Crystal & Symmetry & System & Method & Remark & Result & expt. \\
\hline
W(110) (clean surface) & - & reaction C4H11OSi* + H2O → SiMe3(OMe) + OH* at a full inhibitor layer of methoxytrimethylsilane (bound by SiMe3(OMe) → SiC4H11O* + ½ H2; 2.7 per nm²), 1.48 nm² periodic slab model & rev-vdW-DF2//r²SCAN+rVV10 & r2SCAN+rVV10 missed its lab check on layers' densities and losses; some of the layer's molecules broke further as it was packed & activation energy Ea referenced to the adsorbed state 0.59 eV; transition-state energy relative to the separated reactants 0.24 eV; reaction energy from the separated reactants to the adsorbed products -0.89 eV; E(separated products) − E(separated reactants) -0.49 eV; desorption energy of the gaseous by-product 0.40 eV & - \\
non-defect In-O bond near the interface of a-InGaZnO4 covered by a-SiO2 & - & 1.8 Å into the amorphous InGaZnO4 from interface 1, total charge 0, reaction: In-O + H2 → In-H + H-O & RPBE + transition-state theory with a kT/h prefactor & one path at one site in one model; not checked against measurements & base-10 logarithm of the zero-point-corrected forward rate in s⁻¹ at 125 °C 9.9; base-10 logarithm of the zero-point-corrected forward rate in s⁻¹ at 400 °C 11.4 & - \\
oxidation by aqueous HO2⁻ of the Si-Si bond at a (100)-like Si(OH)2-Si edge site of the H-terminated Si10 cage model of silicon & - & stepwise oxidation mechanism, 3 additional explicit waters, etchant concentration 1 mol/L & r²SCAN-D4/SMD//B3LYP-D4 & this method missed its lab check; the change with temperature is unreliable & log10 of the pseudo-first-order Eyring rate constant per bond in s⁻¹ at 80 °C and 1 mol/L etchant 7.5 & - \\
Pt & No. 225 & (5 5 7)-oriented surface, off-cut from (111), not reconstructed & r²SCAN+rVV10 on rescaled PBEsol geometries & not checked against measurements; run without spin, though a magnetic state lies lower & workfunction 5.74 eV & Pt (Fm-3m): work function 5.3 eV (in vacuum) \\
stack of ZrO2 (monoclinic, (010) orientation) between TiN(001) electrodes with its oxygen content raised by 5.5 atoms/nm² & - & O atom (bonded to 1 Ti at 1.77 Å and 1 Zr at 1.99 Å with an angle of 143°; 3.9 Å from the defect's centre; 1.8 Å into the monoclinic ZrO2(010) from the electrode's outer plane) at Al on Zr's site (3.4 Å into the monoclinic ZrO2(010) from the electrode's outer plane) in a stack & r²SCAN ΔSCF & atoms' shifts narrowly missed their lab check; one small model of the interface; includes a wider rearrangement of the stack; atoms move off their sites; the shift's zero is unsure by a few tenths of an eV & O 1s BE shift (zero at the mean line of defect-free monoclinic ZrO2(010), 3–5.5 Å from the metal) -0.91 eV & - \\
reaction Rh(Me-amd)(CO)2* + O* → Rh(CH3NC(CH3)NCH2)(CO)2* + OH* on Rh(111) & - & Me-amd: N,N'-dimethylacetamidinate & harmonic transition-state theory on optB88-vdW//rev-vdW-DF2 & the same calculation in rev-vdW-DF2 missed its lab check on barriers & log10 of the site-normalized forward rate constant in s⁻¹ at unit coverages, 200 °C 0.4; log10 of the site-normalized forward rate constant in s⁻¹ at unit coverages, 300 °C 2.5; log10 of the site-normalized forward rate constant in s⁻¹ at unit coverages, 400 °C 4.0 & - \\
bare CoSi2(111), ending in a Si-Co-Si trilayer & - & surface Co atom (bonded to 7 Si, and to Cl of the adsorbate; 0.5 Å below the adsorbate-free surface's top heavy atom) beside reacted HfCl4 (split into Cl3Hf (on Co and Si) and Cl (on Co and Si)), coverage 0.91 per nm² & PBEsol ΔSCF on r²SCAN+rVV10 geometries & its lab check passed, but had no case like this; other products may be lower & Co 2p3/2 binding energy shift relative to the substrate peak -0.26 eV & - \\
SiO2 on a 4H-SiC(11-20) substrate & - & mean line of the regular Si atoms inside the amorphous SiO2 in a stack & r²SCAN ΔSCF on HSE06 geometries & one small model of the interface; the frozen core made Si's shifts 12% too large in test molecules; includes this model's interface dipole & ΔEB(Si 2p) referenced to the average line position inside the 4H-SiC layer 2.53 eV & - \\
(2×2)-O/Ru(0001) (0.25 ML, hcp hollow) & - & reacted SiCl4 (split into Cl2Si (on O and Ru) and 2 × Cl (on Ru)), areal coverage of 0.99 per square nanometer & r²SCAN on r²SCAN+rVV10 geometries & other products may be lower & work function of the adsorbate-covered surface 5.45 eV & - \\
α-cristobalite SiO2(101) with 4.9 single silanols per nm² & - & reaction O-Ru(C5H5)* + H2 → O-RuH* + CpH (co-reactant's ligand exchange; following O-H* + RuCp2 → O-Ru(C5H5)* + CpH; the grafted Ru is bonded to one O and one OH of the surface), 1.63 nm² cell & transition-state theory on RPBE//r²SCAN+rVV10 & r2SCAN+rVV10 missed its lab check on barriers; a spin crossing wasn't calculated; the products lie above the transition state & log10 of the gas-surface reaction rate in s⁻¹ per free site at a reactant gas pressure of 1 Torr and 100 °C -14.3; log10 of the gas-surface reaction rate in s⁻¹ per free site at a reactant gas pressure of 1 Torr and 200 °C -10.6; log10 of the gas-surface reaction rate in s⁻¹ per free site at a reactant gas pressure of 1 Torr and 300 °C -8.2; log10 of the gas-surface reaction rate in s⁻¹ per free site at a reactant gas pressure of 1 Torr and 400 °C -6.5 & - \\
SiO2/Si3N4 (model 2) & - & N atom (bonded to 3 Si at 1.73 to 1.78 Å; 6.6 Å into the amorphous Si3N4 from the interface) in a stack & PBEsol ΔSCF on HSE06 geometries & atoms' shifts narrowly missed their lab check; one small model of the interface & EB − ⟨EB⟩ for N 1s (average taken inside the amorphous Si3N4) -0.27 eV; initial-state ΔBE(N 1s) vs. mean line in the a-Si3N4 interior -0.26 eV; total minus initial-state N 1s core-level shift (both relative to the mean line inside the amorphous Si3N4) -0.01 eV & - \\
near-interface oxygen vacancy in a-Al2O3/a-InGaZn4O7 & - & 6.7 Å into the amorphous InGaZn4O7 from interface 2, total charge +1, reaction: H in the O vacancy → the vacancy + H on a nearby anion & HSE06 & one path at one site in one model; the products have a lower arrangement; not checked against measurements & energy of the transition state relative to the final state 1.69 eV; EFS − EIS -0.25 eV & - \\
AlMe2Cl adsorbed on amorphous Si3N4 with 4.3 NH2 and 4.3 NH per nm² & - & molecularly adsorbed at 0.86 per nm² & RPA+rSE@PBEsol//r²SCAN+rVV10 & not checked against measurements; one small patch, and a learned potential made the glass; counts from the monomer, though the vapour can be largely dimers; the surface is metastable, as it has a lower form & adsorption energy E_ads (negative = exothermic) -1.90 eV & - \\
gas-phase reaction Sc(iPr)3 → Sc(iPr)2 + iPr & - & - & r²SCAN-D4//PBE0-D3(BJ) & not checked against measurements & BDE_298 244.7 kJ mol⁻¹ & - \\
HF2⁻-mediated B–O bond scission in the B2O3 model cluster B(OH)2-OB(OH)2 in water & - & 3 extra explicit H2O, [etchant] = 1 M, associative pathway & PBE0-D3(BJ)/SMD//B3LYP-D4 & this method missed its lab check; the change with temperature is unreliable & log10 of the pseudo-first-order Eyring rate constant per bond in s⁻¹ at 80 °C and 1 mol/L etchant 3.8 & - \\
the gas-phase abstraction Ru(cymene)(chd) + OH → Ru(cyclo[C(CH(CH3)2)CHCHC(CH2)CHCH])(chd) + H2O & - & chd: 1,3-cyclohexadiene, cymene: p-cymene & ωB97X-D3(BJ) & - & first reactant's reacting C–H bond length 1.10 angstrom; C–H Mayer bond order in the first reactant (reacting bond) 0.96; first reactant's Hirshfeld charge on ruthenium 0.32 e; Hirshfeld (stockholder) charge on the carbon atom at the site of reaction in the first reactant -0.11 e & - \\
gas-phase oxygen transfer Rh(acac) + N2O → RhO(acac) + N2 & - & acac: acetylacetonate & PBE0-D3(BJ)//ωB97X-D3(BJ) & the same calculation in ωB97M-V missed its lab check on transition metals' reaction enthalpies; a ground state's spin is unsure & reaction enthalpy ΔHr (298 K) -196.2 kJ mol⁻¹ & - \\
gas-phase dissociative electron attachment e⁻ + PH2(NEtMe) → PH(NEtMe) + H⁻ & - & - & r²SCAN-D4//ωB97X-D3(BJ) & not checked against measurements & thermochemical onset at 0 K 2.29 eV & - \\
a-InZnO (In:Zn = 1:5) & - & Zn atom (bonded to 4 O; to 5 O without the defect; 2.27 Å from the defect) at an O vacancy holding one H (charge +1; as H on metal; the missing O was bonded to 4 Zn; nearest metals Zn at 1.8 Å, Zn at 1.8 Å, Zn at 2.4 Å, Zn at 2.9 Å and Zn at 3.1 Å) & r2SCAN & not checked against measurements; a learned potential made the glass; without the cell's charged background, about 0.2 eV higher per unit of positive charge; with the core hole its sign may differ & initial-state Zn 1s core-level shift (CLS) from the mean Zn binding energy in the defect-free film 0.12 eV; Zn 1s binding energy shift without final-state effects, relative to the same atom in the absence of the defect 0.34 eV & - \\
the reaction Si(CH3)3(N(C(CH3)(NCH(CH3)2))(CH(CH3)2))* → iPr-amd* + Si(CH3)3* on Co(0001) & - & iPr-amd: N,N'-diisopropylacetamidinate & harmonic transition-state theory on RPBE//rev-vdW-DF2 & - & log10 of the backward rate constant in site⁻¹ s⁻¹ at 300 °C and unit coverages -17.2; log10 γ at 300 °C, γ = reaction probability per gas-surface collision -40.7 & - \\
OSG (SiCOH) with two methyl groups per three Si atoms (modeled as Si27C18O45H54) & - & reaction Si-CH3 + NH3 → Si-NH2 + CH4 of one molecule with one Si-CH3 bond, single typical site: bond length 1.84 Å, Si under attack with 3 O and 1 C neighbors, departing C with 3 H and 1 Si neighbors and angles to the bond of 109°, 110° and 113° & PBE0-D3(BJ) on r²SCAN+rVV10 geometries & not checked against measurements; the glass is a bond-switching model & initial-state energy (molecule next to the bond) referenced to the free gas and the bare glass -0.26 eV & - \\
4H-SiC(0001), with one OH on each top Si atom & - & reaction O-H* + Ru(EtCp)2 → O-Ru(EtCp)* + EtCpH (Ru(EtCp)2 = bis(ethylcyclopentadienyl)ruthenium), 0.98 nm² cell, gas at 10 Pa & transition-state theory on rev-vdW-DF2//r²SCAN+rVV10 & this method missed its lab check on sticking probabilities; a higher saddle may lie on the way; crowded by its periodic images; on the hexagonally stacked one of this polytype's two terraces; the saddle covers only part of the step & log₁₀ of the net reaction rate per surface site (s⁻¹) at 150 °C, side reactions ignored -27.8; log₁₀ of the net reaction rate per surface site (s⁻¹) at 250 °C, side reactions ignored -22.9; log₁₀ of the net reaction rate per surface site (s⁻¹) at 350 °C, side reactions ignored -19.6; log₁₀ of the net reaction rate per surface site (s⁻¹) at 450 °C, side reactions ignored -17.1 & - \\
monoclinic HfO2 & No. 14 & Al replacing Hf, defects of charge +1 at 1×10²⁰ cm⁻³, no scattering by free electrons or holes, mean over crystal directions & PBEsol (partly with r²SCAN force constants) + T-matrix and Boltzmann transport & the same calculation in r2SCAN missed its lab check on dopants that give free carriers; the host's anharmonic force constants fit less well than usual; rough, as a distortion around the defect is nearly unstable & κ_lat at 300 K with the defects modeled as pure mass disorder 12.3 W m-1 K-1 & - \\
rhenium occupying one molybdenum site in a single layer of 2H-MoS2 in vacuum with both in-plane lattice constants reduced by 2% & - & - & r²SCAN+rVV10 & such values missed their lab check & donor level (+/0) above Ev 1.40 eV; donor level (+/0) below Ec 0.62 eV; CTL (+1/0) w.r.t. vacuum -4.70 eV; acceptor level (0/-) above Ev 2.17 eV; acceptor level (0/-) below Ec -0.14 eV; CTL (0/-1) w.r.t. vacuum -3.93 eV & - \\
reaction Ti(C2H5)CpCl2* + H* → TiCpCl2* + C2H6* on Al-terminated Al3Ti(110) & - & - & harmonic transition-state theory on rev-vdW-DF2 & this method missed its lab check on barriers; a bond is so stretched that an adsorbate may be little more than its pieces; the barrier may be far too high, as the path may not begin at the reactant's lowest pose; the path may not begin at the reactant's pose & log10 of the site-normalized forward rate constant in s⁻¹ at unit coverages, 200 °C 2.7; log10 of the site-normalized forward rate constant in s⁻¹ at unit coverages, 300 °C 4.5; log10 of the site-normalized forward rate constant in s⁻¹ at unit coverages, 400 °C 5.8 & - \\
AlN & - & Li replacing Al, charge -2, atom: Al with 4 N at 1.81 to 1.91 Å, 3.1 Å from the defect & PBEsol ΔSCF on r²SCAN geometries & such values missed their lab check, which had only other elements & Al 2p binding energy shift with respect to the pristine bulk -1.18 eV & - \\
SiCl3CH2CHCH2(ads) → SiCl2CH2CHCH2(ads) + Cl(ads) on CoSi(100) with mixed Co/Si termination & - & - & r²SCAN+rVV10//rev-vdW-DF2 & the same calculation in rev-vdW-DF2 missed its lab check; an adsorbed state has a lower form, perhaps behind a barrier; DFT didn't follow the whole path; the slab's lower magnetic state isn't used & forward barrier Ea,fwd, referenced to the adsorbed reactant 0.27 eV & - \\
Si(100)-(2×1), with one NH2 and one H on each dimer, and every NH2 on the same side of the row & - & O atom (in Cl2MoO; bonded to Mo) of reacted MoO2Cl2 (split into Cl2MoO (on N) and O (on Si)), coverage 0.85 per nm² & r²SCAN ΔSCF on r²SCAN+rVV10 geometries & not checked against measurements; other products may be lower & O 1s XPS chemical shift referenced to the O atom bonded to Mo in the free MoO2Cl2 molecule -3.54 eV; initial-state contribution to the O 1s core-level shift relative to O bonded to Mo in gas-phase MoO2Cl2 -1.84 eV; final-state contribution to the O 1s core-level shift relative to O bonded to Mo in gas-phase MoO2Cl2 -1.70 eV & - \\
free-standing GaSe monolayer with an Al adatom & - & - & r²SCAN+rVV10 & not checked against measurements & binding energy of the free neutral atom to the sheet (positive if bound) 0.83 eV & - \\
amorphous mixed oxide of indium, gallium and zinc in the atomic proportions 1:3:2 & - & O atom (bonded to 1 In, 1 Ga and 1 Zn; 3.21 Å from the defect) at interstitial H (charge -1; as H on metal; nearest metals In at 1.7 Å, Zn at 1.9 Å, Ga at 2.3 Å, Ga at 2.9 Å and In at 3.3 Å) & LAK on r²SCAN geometries & such values missed their lab check; a learned potential made the glass; usually not the lowest form at this charge & ¹⁷O quadrupole coupling C_Q (eQV_zz/h) 4.24 MHz & - \\
amorphous Ga-Zn oxide (Ga:Zn = 5:1) & - & O atom (neighbours Ga at 1.84 Å (which has 5 O), Ga at 1.85 Å (3 O), Zn at 2.04 Å (5 O); 3.39 Å from the defect) at an O vacancy holding two H (charge +1; as H2; the missing O was bonded to 3 Ga; nearest metals Ga at 1.7 Å, Ga at 2.6 Å, Ga at 2.8 Å, Ga at 2.9 Å and Ga at 3.4 Å) & LAK on r²SCAN geometries & a learned potential made the glass; this form is never the stable one in HSE06 & s-orbital spin population in the atom's PAW sphere 0.007 electrons; p contribution to the atom's net spin in its projector augmented-wave (PAW) sphere 0.070 electrons & - \\
amorphous InGaZnO4 & - & O atom (bonded to 1 In and 2 Ga; 1.70 Å from the defect) at interstitial H (charge +1; as a hydroxyl; nearest metals Ga at 2.5 Å, Zn at 2.5 Å, Zn at 2.7 Å, Ga at 2.8 Å and Ga at 3.0 Å) & r2SCAN & not checked against measurements; a learned potential made the glass; includes a lasting rearrangement of the glass; without the cell's charged background, about 0.2 eV higher per unit of positive charge; with the core hole its sign may differ & initial-state O 1s core-level shift (CLS) from the mean O binding energy in the defect-free film 0.32 eV; O 1s binding energy shift without final-state effects, relative to the same atom in the absence of the defect 0.53 eV & - \\